## Si, Pd(Si), charge +1, spin 1/2, about C3v symmetry, nucleus: Si with 4 Si at 2.35 to 2.37 Å, 7.83 Å from the atom with the most spin, mean of 3 alike
r2SCAN on HSE06 geometries results
remark: the isotropic part lacks core polarization
A_iso(²⁹Si): -8.63 MHz
silicon-29 dipolar hyperfine coupling constant (A∥ − A_iso)/2: -1.69 MHz

## the gas-phase reaction MoO2Br2 + Si(OH)(OSiH3)3 → MoO(OSi(OSiH3)3)(OH)Br2, second reactant: a molecular model of a lone silanol; surface modeled: silica
ωB97X-D3(BJ) results
change in entropy from reactants to products at 298 K and 1 bar: -218.3 J/(mol K)
zero-point energy correction to the reaction enthalpy: 6.3 kJ mol⁻¹

## wurtzite Al0.83Sc0.17N with Ga on 33.3% of the cation sites, stress-free, one quasi-random Al24Ga16Sc8N48 cell, single domain
r²SCAN results
remark: not checked against measurements
piezoelectric coefficient e33: 1.51 C/m2
piezoelectric coefficient e31: -0.57 C/m2
piezoelectric coefficient e15: -0.29 C/m2
effective piezoelectric stress coefficient e31,f of a clamped film: -1.15 C/m2

## 4H-SiC, B(i), total magnetic moment 0 μB for q = +1 and 1 μB for q = 0, metastable configuration at q = +1
r²SCAN results
remark: one charge is never the lowest (negative U); this method missed its lab check
donor level (+/0) above Ev: 1.65 eV
donor level (+/0) below Ec: 0.95 eV

## sapphire (Al2O3), Si(Al), charge state -1, C3 symmetry
RPBE at r2SCAN's lattice results
average Si–O bond length over 3 bonds to the defect Si: 1.730 Å

## OH-terminated α-cristobalite SiO2(101), 4.9 single SiOH/nm², reaction O-MoCl3(OH)* + H2O → O-MoCl2(OH)2* + HCl (co-reactant's ligand exchange; following O-H* + MoCl5 → O-MoCl4* + HCl and then O-MoCl4* + H2O → O-MoCl3(OH)* + HCl; the grafted Mo is bonded to one O of the surface), lateral cell area of 1.63 nm²
transition-state theory on HSE06-D3(BJ)//r2SCAN+rVV10 results
remark: r2SCAN+rVV10 missed its lab check on barriers; the products lie above the transition state
log10 of the rate coefficient in s⁻¹ for crossing the barrier out of the adsorbed state at 400 °C: 5.6

## x = 1.5 composition of a-SiOₓ modeled by Si44O66, reaction Si-Si + HF → Si-F + H-Si of one molecule with one Si-Si bond, lowest obtained in a survey of bonds of the same type
PBE0-D3(BJ) on r2SCAN+rVV10 geometries results
remark: barely checked against measurements; the glass is a bond-switching model; probably about 0.2 eV too low, to judge by coupled cluster on molecules
ΔE‡ (relative to the separated gas molecule and glass): 0.84 eV

## cleavage of SiHN(CH3)2* into N(CH3)2* and SiH* on δ-Ni2Si(100) terminated by Ni (axis convention b < a < c)
r2SCAN+rVV10//rev-vdW-DF2 results
remark: the same calculation in rev-vdW-DF2 missed its lab check
Ea from the adsorbed reactant: 1.18 eV